a-SiO₂ with OH coverage of 4.1 nm⁻², C atom (bonded to 3 H and N; one of 4 alike) of intact adsorbed Hf(NEtMe)4, adsorbed at a surface density of 0.69 × 10¹⁴ per cm² by PBEsol ΔSCF on r2SCAN+rVV10 geometries (remark: its lab check passed, but had no case like this; one small patch, and a learned potential made the glass; the surface is metastable, as it has a lower form; at best metastable, as a reacted form is lower) => C 1s BE (vs. E_vac of the adsorbate-free surface, one-point calibration to experiment) 290.81 eV